Calculations on Mo-on-Mo(321) thermal ALD (MoO<sub>2</sub>(acac)2 → HCOOH) (doses: 10 Pa for 2 s then 100 Pa for 10 s, with 5 s purges, acac: acetylacetonate) with a mean-field microkinetic model on optB88-vdW//rev-vdW-DF2 (worse than guessing on published processes) (remark: this model missed its lab check; every site acts as a step edge in the model; the precursor already loosens a ligand as it lands; the model has no sink for the precursor's carbon, so any that stays limits growth; saturation is unsure, as dense layers rebuild the surface; no growth of Mo, with solid C favoured; that may be false, as this functional puts deposition too far uphill) yield a net Mo growth per cycle (100 °C) of 0.00 atoms/nm² and a net Mo growth per cycle (200 °C) of 0.00 atoms/nm². Calculations on a ferroelectric Pca2_1 Hf<sub>0.5</sub>Zr<sub>0.5</sub>O<sub>2</sub>(001) film sandwiched between W(110) electrodes under short-circuit conditions (8 cation planes thick, ordered alloy, bcc W strained to fit the film, abrupt single-domain model, polarization counted from cubic fluorite, with Hf in place of all the outermost cations at its top interface) with RPBE on r2SCAN+rVV10 geometries (remark: not checked against measurements; such voltages were far off in lab checks, mostly with the wrong sign) yield a built-in voltage (top electron barrier minus bottom, at zero displacement field) of -0.06 V. With LC-ωPBE-D3(BJ)/SMD//B3LYP-D4, we obtain for the aqueous oxidation of the Si-C bond of Si(OH)2F-CH2SiH3 (a cluster model of SiC or SiCO) by peracetic acid (3 further explicit waters, etchant at 1 mol/L, multistep oxidation) (remark: this method missed its lab check) a Gibbs energy barrier at 25 °C (largest rise from the reactants or any minimum reached first) of 175.4 kJ/mol and a log10 of the Eyring rate per bond in s⁻¹ (25 °C, 1 mol/L of etchant) of -17.9. Calculations on the band of the Si-O stretch of OH bonded to Si (4 modes per cell) at the reacting site after the step O-H* + SiMe3(NMe2) → O-SiMe3* + HNMe2 on OH/Si(111) at 1 ML coverage (one OH atop each surface Si) (in-plane cell area of 1.2 nm²) with rev-vdW-DF2 (remark: not checked against measurements; an idealized termination; the product may have lower forms) yield an infrared intensity (per cell, field normal to the surface) of 75 km/mol. Calculations on trimethylsilane (3MS) adsorbed on clean copper(100) (0.99 intact molecules per nm²) with vdW-DF2 yield a shortest bond from adsorbate H to surface Cu of 1.84 Å. With r2SCAN meta-GGA, we obtain for an O atom (bonded to 2 In and 1 Ga; 2.78 Å from the defect) at an O vacancy with one H 2.3 Å away (charge -1; as H on metal; the missing O was bonded to 1 In, 1 Ga and 1 Zn; the metals nearest to the vacant site are Ga at 1.6 Å, In at 1.8 Å, Zn at 2.6 Å, Zn at 2.9 Å and Ga at 3.4 Å) in amorphous In-Ga-Zn oxide (In:Ga:Zn = 2:1:1) (remark: not checked against measurements; a learned potential made the glass; metals trap two of the electrons, and in HSE06 such forms are almost never as stable as charge +1; without the cell's charged background, about 0.2 eV higher per unit of positive charge; with the core hole its sign may differ) an initial-state O 1s binding-energy shift (relative to its element's mean in the defect-free film) of -0.20 eV and an initial-state O 1s binding-energy shift (relative to the same atom without the defect) of -0.29 eV. Calculations on the reactant complex of the gas-phase addition W((CH3)3CN)2(N(CH3)2)2 + SiH2Cl2 → W(SiH2ClNC(CH3)3)((CH3)3CN)(N(CH3)2)2Cl (singlet) with PW6B95-D3(BJ)//ωB97X-D3(BJ) (remark: not checked against measurements) yield an enthalpy at 298 K relative to the separated reactants of -28.6 kJ/mol. Calculations on the S<sub>As</sub>-O<sub>As</sub> complex in zinc-blende GaAs (charge +1, spin 1/2, about Cs symmetry, nucleus: As with 4 Ga at 2.45 to 2.46 Å, 6.23 Å from the atom with the most spin, mean of 2 alike) with DD-PBE0 on HSE06 geometries (remark: this charge is never the stable one) yield a net spin on the atom (in its Voronoi cell) of 0.019 electrons.